Simulation summary

When orthorhombic magnesium tin nitride (Pna21) is calculated with Boltzmann equation in the hybrid HSE06, the off-diagonal share of the lattice thermal conductivity at 300 K in an HSE06 BTE calculation is 0.21 %, the lattice thermal conductivity anisotropy ratio κ_max/κ_min at 300 K (BTE, HSE06) is 1.05, the lowest directional lattice thermal conductivity at 300 K from the Boltzmann transport equation with HSE06 is 45.35 W/m-K, the mean ratio of phonon linewidth to phonon frequency at 300 K from the Boltzmann equation with HSE06 force constants is 0.36 % and the HSE06 lattice thermal conductivity κ_lat at 300 K, averaged over x, y and z is 46.1 W/m-K.
When orthorhombic niobium pentoxide (Cmmm) is calculated with r²SCAN with the gap of HSE06, with independent particles, the largest principal static electronic refractive index n(0) is 2.53 and the WDD single-effective-oscillator energy Eo is 5.7 eV.
We ran DFT-HSE06 on AgTaWO6 (R3) (remark: with a line 90% as strong at 201 cm⁻¹) and found that its wavenumber of the most intense infrared band (HSE06) is 580 cm-1.
When tetragonal ordered Mg0.5Cd0.5SnP2 (I-4) is calculated with r²SCAN+rVV10, the aa component of the lattice thermal conductivity tensor at 300 K (BTE with r2SCAN force constants) is 14.57 W/m-K, the lattice contribution to the thermal conductivity along b at 300 K (Boltzmann transport, r2SCAN meta-GGA) is 14.57 W/m-K, the r2SCAN BTE lattice thermal conductivity along c at 300 K is 14.57 W/m-K, the cutoff MFP giving half of the total lattice thermal conductivity at 300 K by the BTE with the r2SCAN meta-GGA is 314.8 nm, the direction-averaged phonon thermal conductivity of the isotopically pure crystal at 300 K from the Boltzmann transport equation with r2SCAN is 15.33 W/m-K and the Γ_4ph/Γ_total of heat-carrying phonons at 300 K (r2SCAN, BTE) is 14.6 %.